Simulation summary

mBEEF run on In2Al5P4Sb3 (space group Cm) (remark: doubtful: it includes the strain energy of another functional's geometry) finished: E_f = -0.41 eV atom⁻¹
PBEsol run on (100)-oriented Co3GeNiSi surface (space group Pmn21), thickness t = 5.5 Å finished: average nearest-neighbour interatomic distance = 2.311 Å, z_max − z_min of the slab's atomic positions = 4.092 Å, min. internuclear distance = 2.257 Å
PBEsol run on (10-10)-oriented AsGe2Pd6 surface (space group P-62m), thickness t = 11.9 Å finished: near-Fermi-level density of states (DOS, window half-width ≈ 0.2 eV) = 0.299 states/eV per atom
r2SCAN run on KTe2Tl (space group I4/mcm), arsenic atom occupying a tellurium lattice site, substituted fraction x = 1/16 finished: substitution energy E_sub = 1.57 eV
PBEsol run on ordered Ba0.5Sr0.5Cl2 (space group R-3m) finished: directional harmonic mean hole mass ⟨1/mh*⟩⁻¹ = 1.157 mₑ, modulus of rigidity (Hill average) = 13.50 GPa, E_Hill = 35.97 GPa, elastic stiffness constant C11 = 52.08 GPa, elastic stiffness constant C12 = 26.14 GPa
r2SCAN run on AlAuTa2, (110)-oriented film, around 8 angstroms thick, outermost aluminum swapped out for gallium finished: work function = 4.52 eV
r²SCAN-L run on ScTa3Nb5 (space group Imm2) finished: computed VBM–CBM gap = 0.00 eV
LDA (VWN) run on Ta2Nb (space group P-3m1) finished: near-Fermi-level density of states (DOS, window half-width ≈ 0.2 eV) = 1.310 states/eV per atom, average Fermi velocity = 3.762 10⁵ m/s
r2SCAN run on BaNiP2Ti (space group I-4m2), zinc atom occupying a nickel lattice site, substituted fraction x = 1/5 finished: cell parameter a = 3.948 Å, c = 13.13 Å, average distance from the impurity site to the 4 nearest atoms = 2.477 Å, volume change per atom = 1.301 %
HISS+SOC run on (100)-oriented PtSi2Zr2 surface (space group P4/mbm), thickness t = 9.5 Å finished: computed VBM–CBM gap = 0.00 eV
r²SCAN+SOC run on (100)-oriented ordered Hg0.4Zn0.6Se surface (space group Imm2), thickness t = 4.1 Å (remark: doubtful: it includes the strain energy of another functional's geometry) finished: specific surface energy = 0.25 J/m^2
MACE-MPA-0+D3(BJ) (machine-learned potential) run on ullmannite-type IrSbSe, iron atom occupying an iridium lattice site, substituted fraction x = 1/8 finished: substitution energy E_sub = 1.10 eV
PBEsol run on Al8Cu4Yb (space group Immm), neutral copper-on-aluminum antisite defect (14-fold site), 26-atom simulation cell, with respect to the elemental phases (remark: doubtful: it relaxed to a cell whose proportions differ from the given one's by over 8%) finished: defect formation energy = -0.11 eV
HSE06 run on (10-11)-oriented CuIn4Pt2 surface (space group R-3m), thickness t = 7.4 Å finished: computed VBM–CBM gap = 0.00 eV
PBEsol run on Pd2AuBi, (110) film, about 9 Å thick, with Pt for the outermost Au finished: work function = 4.76 eV
PBEsol run on (100)-oriented AlAsO4 surface (space group Cmmm), thickness t = 12.0 Å finished: work function = 7.78 eV
r2SCAN run on Al2Bi3Ga4PSb2 (space group P1) finished: formation energy referenced to the R3 phases of Ga4Al2PSb5 and Ga4Al2PBi5 = -2.901 meV per atom
r2SCAN run on Ca2CsIO6 (space group R3) finished: bulk modulus B0 = 74 GPa
LDA run on S2Sc2Se (space group Immm) finished: directional harmonic mean hole mass ⟨1/mh*⟩⁻¹ = 0.314 mₑ
r2SCAN run on F6FeLiTl2 (space group Fm-3m), neutral iron vacancy defect, 40-atom simulation cell, with respect to the elemental phases finished: defect formation energy = 6.75 eV
PBEsol+SOC run on (11-20)-oriented Co2P2Ti surface (space group P-3m1), thickness t = 3.6 Å (remark: doubtful: the result may owe much to the strain of another method's geometry) finished: maximum local spin moment = 1.057 μ_B
HISS run on GeOSr3 (space group Imma), silicon atom occupying a germanium lattice site, substituted fraction x = 1/8 finished: computed widest band gap in the vicinity of the Fermi level = 0.855 eV, computed E_gap (HOMO-LUMO) = 0.855 eV
PBEsol+SOC run on Ho2O3 (space group P-3m1) (remark: not the ground state) finished: maximum local spin moment = 3.724 μ_B, maximum absolute site-resolved orbital moment m_orb = 3.239 μ_B
r2SCAN run on (101)-oriented bct Sn surface (space group I4/mmm), thickness t = 15.4 Å finished: near-Fermi-level density of states (DOS, window half-width ≈ 0.2 eV) = 0.549 states/eV per atom